[HSE06-D3(BJ)//r2SCAN+rVV10] amorphous SiO2 with 1.4 free OH per nm², etch step (*O)SiF3 + HCl(g) → *OH + SiClF3(g) (HCl breaking the last Si-O back bond; once the site has reacted with 2 HF), at the Si that starts bonded to F at 1.56, F at 1.57, F at 1.58 and O at 1.59 Å, whose 1.59 Å bond breaks, 1.45 nm² cell (remark: r2SCAN+rVV10 missed its lab check on barriers; one patch of a glass that a learned potential made; one site of one small amorphous model; the surface is metastable, as it has a lower form): activation energy E_a with respect to the adsorbed reactant state = 1.31 eV, transition state energy E_TS referenced to the free reactants = 1.07 eV, backward barrier from the surface-bound products = 0.93 eV, effective activation energy E_a,eff (largest rise from any state to any subsequent state, desorption included) = 1.31 eV
[r2SCAN+rVV10] Ge(100)-(2×1):H with one H per dimer atom, etch step (*Ge)2(*GeH)Ge(OH) + HF(g) → (*Ge)(*GeH)GeF(OH) + *GeH (HF breaking the Ge-Ge back bond), supercell cross-section 1.28 nm² (remark: this method missed its lab check on barriers): activation energy E_a with respect to the adsorbed reactant state = 1.82 eV, transition state energy E_TS referenced to the free reactants = 1.14 eV, energy barrier for the reverse reaction = 1.12 eV
[HSE06-D3(BJ)//r2SCAN+rVV10] Si(100)-(2×1):H (one H per dimer atom), reaction Si-H* + SiMe3(NHSiMe3) → Si-NHSiMe3* + SiHMe3 (ligand's swap with surface hydrogen), slab area 1.18 nm² per cell (remark: not checked against measurements): reaction barrier with respect to the adsorbed initial state = 1.87 eV, transition state energy E_TS referenced to the non-interacting reactants = 1.22 eV, backward activation energy from the adsorbed product complex = 1.86 eV, overall ΔE‡ including the desorption step (greatest rise from any state to any that follows it) = 1.87 eV